{"compound": "low-density a-InGaZnO4 (ρ = 5.24 g/cm³)", "system": "In atom (bonded to 5 O; 2.44 Å from the defect) at an O vacancy holding two H (charge +2; as one H on metal and a hydroxyl; the missing O was bonded to 2 In and 1 Ga; nearest metals Ga at 1.8 Å, In at 2.3 Å, In at 2.4 Å, Ga at 3.2 Å and In at 3.4 Å)", "method": "r2SCAN meta-GGA", "remark": "not checked against measurements; a learned potential made the glass; without the cell's charged background, about 0.2 eV higher per unit of positive charge; with the core hole its sign may differ", "initial-state In 1s binding-energy shift (relative to its element's mean in the defect-free film) [eV]": 0.58, "initial-state In 1s binding-energy shift (relative to the same atom without the defect) [eV]": 0.68}